Computed values

1. Sc$_{3}$GaAl$_{3}$N$_{7}$ (scandium gallium aluminum nitride) (R3m): HSE06 hybrid DFT calculated E$_{g}$ (direct) 3.159 eV
2. alpha-Li$_{3}$Sb, biaxial ε$_{∥}$ = +2.4%, (0001) plane: rSCAN calculated E$_{g}$ 0.9 eV; vs experiment: Li3Sb (hexagonal, P63/mmc): band gap 1.0 eV (n-type)
3. SrNiZnSi (R3m): r2SCAN meta-GGA mass per unit volume 5.008 g/cm³, nearest-neighbor distance averaged over all atoms 2.567 Å, a-axis lattice constant 4.091 Å, unit-cell edge length c 16.45 Å, average Zn-site bond length (6 nearest neighbors) 2.494 Å
4. In$_{5}$Bi$_{3}$S$_{3}$ (indium bismuth sulfide) (Pmm2): PET-OMAD-S (machine-learned potential) ΔE$_{f}$ -0.1 eV per atom
5. U-Ru-Ga compound URuGa$_{5}$ (P4/mmm), +0.8% [001] uniaxial strain: DFT (PBEsol) calculated E$_{g}$ 0.0 eV
6. MgTi$_{2}$O$_{4}$ (magnesium titanium oxide) (Cmcm), biaxial ε$_{∥}$ = +3%, (001) plane: r2SCAN meta-GGA density of electronic states g(E) within roughly 0.4 eV on either side of the Fermi level 0.466 states/eV per atom, elastic strain energy 21.03 meV per atom, mean in-plane stress (negative in compression) 11.30 GPa
7. Ga4Al4Te3SeS4 (P3m1): PBEsol0 calculated E$_{g}$ 2.4 eV
8. Co-Ag-Sn compound CoAg$_{2}$Sn$_{4}$ (C2/m): r2SCAN meta-GGA calculated E$_{g}$ 0.0 eV
9. Ga$_{3}$Al$_{5}$PAs$_{7}$ (Pm): r2SCAN meta-GGA electron effective mass m* 0.16 m_e
10. Sn$_{4}$Se$_{3}$Te, freestanding sheet, biaxially strained in plane by +2.25%: SCAN+rVV10 hole effective mass m$_{h}$* harmonically averaged over directions 0.275 m_e
11. Y$_{2}$Ru$_{6}$Al$_{3}$B (yttrium ruthenium aluminum boride) (P-6m2): MACE-MPA-0 (machine-learned potential) ΔE$_{f}$ -0.3 eV per atom
12. ScWB$_{2}$ (scandium tungsten boride) (Amm2), with the lattice vectors of TiWB$_{2}$: DFT (PBEsol) density of electronic states g(E) within roughly 0.2 eV on either side of the Fermi level 0.309 states/eV per atom
13. Fe-Au-Ni compound Fe$_{2}$AuNi$_{4}$ (Imm2): DFT (PBEsol) V/N 12 Å3/atom
14. Mg$_{3}$STe$_{2}$ (Imm2): DFT (PBEsol) electron effective mass m* 0.20 m_e
15. Al$_{8}$N$_{2}$P$_{4}$SbAs (Fmm2), +4.5% [001] uniaxial strain: r2SCAN meta-GGA density of electronic states g(E) within roughly 0.4 eV on either side of the Fermi level 0.063 states/eV per atom, elastic strain energy 9.823 meV per atom, uniaxial tensile stress (negative in compression) 3.923 GPa
16. ZrPd$_{2}$CoSi$_{4}$ (zirconium palladium cobalt silicide) (Pm): OFR2 density of electronic states g(E) within roughly 0.2 eV on either side of the Fermi level 0.380 states/eV per atom
17. Pd$_{3}$IrTe$_{6}$ (palladium iridium telluride) (Cm): HSE06 hybrid DFT density of electronic states g(E) within roughly 0.2 eV on either side of the Fermi level 0.272 states/eV per atom
18. CuTa$_{2}$O$_{6}$ (copper tantalum oxide) (Cmmm): WC net magnetization 0.0 Bohr magnetons per atom
19. Sc3Pt2Ga (Immm), +1% biaxial strain in the (010) plane, other dimensions held: SCAN+rVV10 calculated E$_{g}$ 0.0 eV
20. L12 VPd$_{3}$, two-up, two-down spin sequence: N12 density of electronic states g(E) within roughly 0.4 eV on either side of the Fermi level 1.233 states/eV per atom, maximum local spin moment 1.162 Bohr magnetons, ΔE vs. the state converged from a ferromagnetic initial guess 63.02 meV per V atom
21. CH$_{6}$N$_{4}$O$_{4}$ (P2$_{1}$/c), at 6 GPa: HSE06+D3 longest O–neighbour distance in the first coordination sphere 1.252 Å, volumetric change -15.93 %
22. HfTaSe$_{4}$ (hafnium tantalum selenide) (P-3m1): rVV10 V/N 24 Å3/atom
23. In$_{3}$GaP$_{3}$Bi (Cm): r2SCAN meta-GGA mass per unit volume 5.512 g/cm³, nearest-neighbor distance averaged over all atoms 2.528 Å, a-axis lattice constant 14.04 Å, lattice parameter b 4.218 Å, unit-cell edge length c 7.393 Å, angle between the a and c axes of the conventional cell 99.65 degrees
24. CoPtSi (cobalt platinum silicide) (P4/nmm), -2.25% [001] uniaxial strain: r2SCAN meta-GGA V/N 13 Å3/atom
25. CsRbPdSe$_{2}$ (cesium rubidium palladium selenide) (C2/m), C2/m chemical order, 36% hetero-pairs: HSE06 hybrid DFT V/N 31 Å3/atom
26. Cd$_{2}$Zn$_{4}$S$_{2}$TeSe$_{3}$ (Cm): r2SCANh calculated E$_{g}$ (direct) 1.815 eV
27. MnSe$_{5}$F (P1): r2SCAN+rVV10 (remark: doubtful: it includes the strain energy of another functional's geometry) ΔE$_{f}$ -0.5 eV per atom
28. C$_{7}$H$_{4}$I$_{2}$Se (P2$_{1}$/m): DFT-LDA calculated E$_{g}$ 0.6 eV
29. CaYAg2Ga4 (Amm2): PET-MAD-S 1.6 (machine-learned potential) isotropic shear modulus μ (Hill approximation) 42.33 GPa, E$_{VRH}$ 106.3 GPa, polycrystalline Poisson's ratio ν (Hill average) 0.256, polycrystalline longitudinal sound velocity 4.412 km s⁻¹, transverse sound velocity v$_{t}$ of the polycrystalline aggregate 2.528 km s⁻¹, Debye temperature from elastic wave velocities 310.4 K
30. C28H16N2 (C2/c), +2.4% shear strain between [010] and [001]: DD-r2SCANH (remark: doubtful: the k-mesh, or the interpolation on it, may be too coarse) calculated E$_{g}$ (direct) 2.801 eV
31. CaGaF$_{5}$ (calcium gallium fluoride) (C2/m): r2SCAN meta-GGA ΔE$_{f}$ -3.5 eV per atom
32. Ba$_{3}$SSe$_{2}$ (P-3m1), biaxial ε$_{∥}$ = -1%, (11-20) plane: DFT (PBEsol) elastic strain energy 1.871 meV per atom, mean in-plane stress (negative in compression) -0.820 GPa